According to rev-vdW-DF2, a neutral niobium vacancy in NbSbTa2 [P42/mmc] (32-atom cell, chemical potentials of the pure elements) (remark: doubtful: it includes the strain energy of another functional's geometry) has an E_form of 2.50 eV.

At the r2SCAN+SOC level, a neutral nitrogen vacancy (site 1 of 3) in N6VW5 [P-6m2] (48-atom cell, chemical potentials of the pure elements) (remark: doubtful: it includes the strain energy of another functional's geometry) shows an E_form of -0.26 eV.